Computed values

Task: estimate the HSE06 result for Na on C's site in Si2CN4 (space group Aea2) (remark: this charge state isn't settled).
Answer: nearest-neighbor Na-N distance (charge state +3) 2.48 angstrom, off-center distance of the Na dopant, charge state +3 2.82 angstrom, nearest-neighbor Na-N distance (charge state +2) 2.52 angstrom, off-center distance of the Na dopant, charge state +2 2.27 angstrom, nearest-neighbor Na-N distance (charge state +1) 2.39 angstrom and off-center distance of the Na dopant, charge state +1 2.42 angstrom

Q: What does transition-state theory on optB88-vdW//r²SCAN+rVV10 give for the reaction Si2Cl6 → Si2Cl5* + Cl* at a full inhibitor layer of butanethiol (bound by BuSH → C4H9S* + ½ H2; 6.1 per nm²), less one molecule per cell, on clean Cu(111) surface (surface cell area 1.48 nm², p = 10 Pa) (remark: not checked against measurements; the inhibitors move aside, over an unknown barrier; the product can fall back, so it assumes a further step that takes 1 s; with estimated vibrations)?
A: The log10 of the net rate per site in s⁻¹ at 250 °C, for this reaction in the absence of competing ones is -24.6, the log10 of the net rate per site in s⁻¹ at 400 °C, for this reaction in the absence of competing ones is -21.9 and the log10 of the net rate per site in s⁻¹ at 550 °C, for this reaction in the absence of competing ones is -20.1.

Q: What does ωB97M-V//ωB97X-D3(BJ) give for the gas-phase electron-impact dissociative ionization e + SiCl2(NiPr2) → SiCl2⁺ + NiPr2 + 2e (remark: not checked against measurements)?
A: The thermodynamic threshold (T = 0 K) is 11.67 eV.

Task: estimate the LAK + Boltzmann transport with a constant mean free path result for YNiAl2 (space group #63) (r2SCAN-optimized geometry with lattice parameters a < c < b) (remark: the same calculation in r2SCAN missed its lab check; a component's sign depends on the scattering that is assumed; so anisotropic that a polycrystal's value can lie far from the mean).
Answer: low-field ordinary Hall constant at 295 K for a field applied along the a direction (positive if hole-like) -0.726 ×10⁻¹⁰ m³/C, ordinary R_H (B ∥ b, B → 0, 295 K) 4.84 ×10⁻¹⁰ m³/C, ordinary Hall resistivity per unit field ρ_H/B at 295 K for weak B along c (negative for electron-like conduction) 3.02 ×10⁻¹⁰ m³/C and ordinary ⟨R_H⟩ (295 K, B → 0, orientation average) 2.38 ×10⁻¹⁰ m³/C